formula & space group & method & result & expt. \\
\hline
gamma-calcium sulfate & P6_222 & r2SCAN & first-order pressure coefficient of the electronic gap 62.2 meV/GPa; computed V(dE_g/dV) -4.07 eV; computed derivative of the smallest direct gap with respect to ln V -4.07 eV; B 65.5 GPa & CaSO4 (anhydrite, Cmcm): bulk modulus 54.9 GPa (298 K, adiabatic, Voigt-Reuss-Hill average) \\
Ca2Pd3AuSi4 & P-4m2 & r2SCAN & E_form -0.74 eV/atom & - \\